First-principles data

vacuum-separated Hf<sub>0.5</sub>Zr<sub>0.5</sub>O<sub>2</sub> (001) slab containing 6 cation planes and constructed from the non-centrosymmetric orthorhombic structure (space group Pca2_1), polar axis c, Hf and Zr in alternate planes, with 1 H2O taken up on each face and 1 × (H⁺ taken off on the positive face and H⁺ added on the negative face) per 26 Å² cell
functional: r2SCAN+rVV10
remark: not checked against measurements; rough, as the bare film leaves this phase
energy change from the bare film (per cell, taking up H2O, negative if favorable): -3.026 eV

freestanding HfO<sub>2</sub> membrane with (100) faces and 6 cation layers, derived from the cubic Fm-3m polymorph, with 2 H2O taken up on each face per 25 Å² cell
functional: HSE06 on r2SCAN+rVV10 geometries
remark: the same calculation in r2SCAN+rVV10 missed its lab check; the film left that phase as it relaxed, and what it became depends on the search; the bare film was held to its symmetry
energy change from the bare film (per H2O taken up, negative if favorable): -2.386 eV

antipolar Pbca ZrO<sub>2</sub> (100) slab in vacuum (6 cation layers), indexed on a 10.1 × 5.3 × 5.1 Å cell, with 1 × (O replaced by 2 F) on each face per 27 Å² cell
functional: r2SCAN on r2SCAN+rVV10 geometries
remark: not checked against measurements; the bare film is only metastable
energy change from the bare film (per O replaced by 2 F, taking up HF and giving off H2O, negative if favorable): -2.597 eV